Compound	System	Method	Remark	Result
HgCdTe₂(001) [P4̄m2] [zincblende (100)]/CdTe(100) [F4̄3m]	-	r2SCAN+rVV10	-	ideal work of adhesion 1.40 J/m^2; closest approach of atoms across the junction 2.82 angstrom; interface dipole Δ -0.07 eV
R-3m Pt2Te3(0001) on Pnma GeS(001)	-	r2SCAN+rVV10	-	d_min (film–substrate) 3.14 angstrom; interface dipole Δ 0.12 eV
selenium replacing silicon at the interface between PtSi(001) and Si(001)	0.84·10¹⁴ at./cm²	r2SCAN meta-GGA	the Fermi level reaches a band edge; an idealized interface; this method failed its lab check	Schottky barrier height for electrons, φBn 0.46 eV; hole Schottky barrier height 0.32 eV
amorphous SiTiO4 on 4H-SiC	-	dielectric-dependent PBE0	a learned potential made the glass	calculated band-gap energy of the gate insulator 6.579 eV
AgInS₂(101) [I4̄2d]/InGaO₃(0001) [P6₃/mmc]	-	r2SCAN+rVV10	-	ideal work of separation (W_sep) 0.96 J/m^2; d_min (film–substrate) 2.02 angstrom; interface dipole Δ 0.80 eV
Pb(100) [Fm3̄m]/HfGeO₄(001) [I4₁/a] contact	-	r2SCAN+rVV10 with HSE06 band edges	this method failed a lab check: a barrier's change between two metals on one substrate	φBn 0.99 eV; φBp 5.25 eV
Ga₀.₁₂₅Al₀.₈₇₅Sb/GaSb heterojunction grown on GaSb(110)	-	HSE06+SOC	-	conduction band offset ΔEc (positive if lower in the first layer) -0.418 eV; valence band offset ΔEv (positive if lower in the second layer) -0.365 eV; calculated energy gap of the first layer 1.376 eV; calculated energy gap of the second layer 0.593 eV
Fd-3m SrPd2(110) on F-43m ZnSe(110)	-	r2SCAN+rVV10 with HSE06 band edges	this method failed a lab check: a barrier's change between two metals on one substrate	φBn 1.28 eV; φBp 1.07 eV
La₂Zr₂O₇(110) [Fd3̄m]/ZnSe(110) [F4̄3m]	-	r2SCAN+rVV10	-	ideal work of separation (W_sep) 0.70 J/m^2; d_min (film–substrate) 1.95 angstrom; interface dipole Δ -1.50 eV
Cu₃Au(111)/BeAl₂O₄(100) interface	-	r2SCAN+rVV10	this method failed a lab check: a work of adhesion's change between two substrates	separation work 1.59 J/m^2; W_adh (upper limit 2 × metal surface energy) 1.59 J/m^2; equilibrium wetting angle θeq 91 °
Ag(001)/Ti-ended Ti₂AlN(0001) interface	-	r2SCAN+rVV10	-	separation work 3.17 J/m^2; W_adh (upper limit 2 × metal surface energy) 2.59 J/m^2; equilibrium wetting angle θeq 0 °; film–substrate separation 2.30 angstrom
ZnSnSb₂(110) [I4̄2d]/ScAlN₂(100) [Pmc2₁] [wurtzite (11-20)]	-	r2SCAN+rVV10	-	ideal work of separation (W_sep) 1.05 J/m^2; d_min (film–substrate) 2.02 angstrom; interface dipole Δ 2.74 eV
CoSi2 on Si(110), with segregated Zn	-	r2SCAN meta-GGA	-	specific interfacial energy 1.19 J/m^2
ZnTe(001) covered by Sm	-	r2SCAN with HSE06 band edges	this method failed a lab check: a barrier's change between two contacts on one III–V crystal; this method failed a lab check: a barrier's change between two nitrides or other such compounds on Si or Ge; 4f levels left out	φBn 0.77 eV; φBp 1.19 eV
1L-In2Se3-oct/1L-GeSe	-	r2SCAN+rVV10 with HSE06 band edges	unreliable, as it has next to no gap; this method failed a lab check: barrier for holes	valence band offset ΔEv (positive if lower in the top layer) 1.247 eV
ML ZrSe₂ in contact with Y(0001)	-	r2SCAN+rVV10	-	unrelaxed work of adhesion 2.289 J/m^2; vertical separation dz at the interface 2.221 angstrom; work function Φ of the contact 3.363 eV; change in vacuum level upon adsorption of the 2D material 1.644 eV
MoSi₂(101) [I4/mmm]/CdSe(110) [F4̄3m]	-	r2SCAN+rVV10	this method failed a lab check: work of separation	ideal work of separation (W_sep) 1.24 J/m^2
P6/mmm ZrB2(11-20) on P-3m1 Cs2PtC2(10-10)	-	r2SCAN+rVV10	-	d_min (film–substrate) 2.63 angstrom; interface dipole Δ 3.78 eV
Cu(111)/Ti-ended CaTiO₃(010) interface	-	r2SCAN+rVV10	-	film–substrate separation 1.93 angstrom
NbAs(103) [I4₁md]/KErS₂(101̄4) [R3̄m]	-	r2SCAN+rVV10	-	d_min (film–substrate) 2.61 angstrom; interface dipole Δ 1.35 eV
β-Ga₁.₅Al₀.₅O₃/β-Ga₀.₅Al₁.₅O₃ heterojunction grown on β-Al₁.₂₅Ga₀.₇₅O₃(010)	-	a dielectric-dependent hybrid+SOC	this method failed a lab check: barrier for holes	valence band offset ΔEv (positive if lower in the second layer) 0.228 eV
monolayer ZrNCl on Sn(100)	-	r2SCAN+rVV10 with HSE06 band edges	this method failed a lab check: a barrier's change between two contacts, against spectra	φBn 0.193 eV; φBp 2.688 eV
1L-W₀.₂₅Mo₀.₇₅Te₂/1L-HfSe₂	-	r2SCAN+rVV10 with HSE06 band edges	this method failed a lab check: barrier for holes	valence band offset ΔEv (positive if lower in the top layer) -0.797 eV
BaSe(100) [Fm3̄m]/MoS₂(0001) [R3m]	-	r2SCAN+rVV10	-	ideal work of separation (W_sep) 0.39 J/m^2; d_min (film–substrate) 3.39 angstrom; interface dipole Δ -0.51 eV
stack of two Pd₅AlI₂ monolayers	-	r2SCAN+rVV10	-	work of adhesion (Wad) 0.391 J/m^2; interlayer shear stiffness 29.5 GPa/nm; interlayer distance between facing atomic planes 2.708 angstrom
P-3m1 Sb2Te(0001) on Pnma LaBO3(011)	-	r2SCAN+rVV10 with HSE06 band edges	this method failed a lab check: a barrier's change between two metals on one substrate	φBn 4.81 eV; φBp 1.93 eV
Si(111) covered by CoSi, with interfacial B	-	r2SCAN meta-GGA	-	specific interfacial energy 1.56 J/m^2
SiC₂N₄(110) [Pn3̄m]/ScPdSb(110) [F4̄3m]	-	r2SCAN+rVV10	-	ideal work of separation (W_sep) 0.49 J/m^2; d_min (film–substrate) 2.23 angstrom; interface dipole Δ 1.41 eV
Si_In at the Au(001)/InP(001) interface	1.43·10¹⁴ at./cm²	r2SCAN meta-GGA	a nearly equal site gives another shift; an idealized interface; this method failed its lab check on Si and Ge	energy at the In site in bulk InP relative to the main interface site 0.65 eV; relative energy ΔE (substituting for In in InP atomic layer 7, main interface site = 0) 0.50 eV; energy relative to the main interface site (In site, third atomic layer of InP) 0.00 eV; impurity energy on the In sublattice in the first atomic plane of InP, referenced to the principal interfacial site 0.09 eV
monolayer antimonene on Ni(111)	-	r2SCAN+rVV10 with HSE06 band edges	this method failed a lab check: a barrier's change between two contacts, against spectra	φBn 0.891 eV; φBp 0.578 eV
Cmcm BaPd(010) on F-43m ZnSe(100)	-	r2SCAN+rVV10	-	d_min (film–substrate) 2.49 angstrom; interface dipole Δ -3.27 eV
diamond(111) covered by AgZn	-	r2SCAN meta-GGA	-	specific interfacial energy 3.71 J/m^2